Computed values

At the r²SCAN ΔSCF on r²SCAN+rVV10 geometries level, a surface Si atom (bonded to 3 Si, and to W of the adsorbate; 0.3 Å below the adsorbate-free surface's top heavy atom) beside reacted WOCl4 (split into Cl2OW (on Si) and 2 × Cl (on Si)) on bare Si(100), with buckled dimers (p(2×2)) (coverage 0.85 per nm²) (remark: its lab check passed, but had no case like this; other products may be lower) shows a BE(Si 2p3/2) relative to E_vac of the surface prior to adsorption (single-line experimental calibration) of 104.39 eV, a silicon 2p3/2 core-electron binding energy shift (ΔCEBE) from the same level in the substrate of 0.15 eV, an initial-state term of ΔEB(Si 2p3/2) relative to the substrate line of 0.06 eV and a final-state contribution to the Si 2p3/2 core-level shift relative to the substrate peak of 0.09 eV.